We ran GGA-PBEsol on Zr8N3O2 in C2/m and found that its density of states within about 0.4 eV of the Fermi level is 0.523 states/eV per atom.
When the neutral point defect V<sub>Sn</sub> (site 1 of 6) in Sn<sub>6</sub>GeSi<sub>3</sub> in R3m (30 atoms/cell) is calculated with HSE (remark: doubtful: a label or description may not fit the structure that was computed), the density of states within about 0.4 eV of the Fermi level is 0.225 states/eV per atom.